Computed values

Task: estimate the DFT-PBE result for Zr4CN (Cmmm).
Answer: average DOS within approximately ±0.2 eV of the Fermi level 0.628 states/eV per atom

Q: What does RPBE give for the (001) surface of ZnP2O6 (C2/c) (7.1 Å film)?
A: The valence band maximum below the vacuum level is 6.45 eV.

Task: estimate the DFT (LDA) result for the (110) face of Ni2MnFe (No. 123) (3.7 Å film) (remark: doubtful: it includes the strain energy of another functional's geometry).
Answer: E_surf 2.84 J/m²

Task: estimate the DFT-PBE result for Sr2CuO4 (No. 139) (remark: doubtful).
Answer: average DOS within approximately ±0.2 eV of the Fermi level 0.317 states/eV per atom

Q: What does DFT-PBEsol give for a neutral Al vacancy (site 1 of 2) in Al2TaVO8 (Cm) (36-atom cell, from the pure elements)?
A: The formation energy is 12.72 eV.

Task: estimate the DFT-PBEsol result for W on the Nb site in ordered KTa0.5Nb0.5O3 (No. 123) (1 in 4) (remark: doubtful).
Answer: M_tot per cell 0.198 μ_B and maximum site-projected spin moment 0.040 μ_B

Task: estimate the DFT-PBEsol result for the (010) face of orthorhombic CsPbBr3 (9.1 Å film).
Answer: E_surf 0.18 J/m²

Task: estimate the HSE06@PBE result for the (110) face of rutile SnO2 (No. 136) (13.5 Å film).
Answer: calculated VBM–CBM gap 2.43 eV
Measurements on bulk SnO2 (rutile, P42/mnm) find a band gap of 3.5 eV.